SrRuFeO6 (P312) | r2SCAN+rVV10 | V/N 12.9 Å³ per atom